hexagonal TaB₂ (P6/mmm, no. 191), O bound to the Ta vacancy, oxygen with 2 B in its first coordination shell
functional: r²SCAN
remark: the real crystal is probably full of vacancies, unlike this ideal one
smallest ħω of the three localized O modes in a rigid host lattice: 62 meV
O vibrational energy ħω (middle of three modes, frozen host lattice): 83 meV
highest of the three localised-mode energies of oxygen (frozen host): 88 meV

Ti3SiC2 (P63/mmc), O migration by the interstitial mechanism, at rest O takes a site of C and pushes that atom out, at the highest saddle for diffusion in three dimensions, O next to 1 C and 4 Ti
functional: r²SCAN
lower vibrational energy ħω of O perpendicular to the migration path (host atoms fixed): 78 meV
higher vibrational energy ħω of O perpendicular to the migration path (host atoms fixed): 86 meV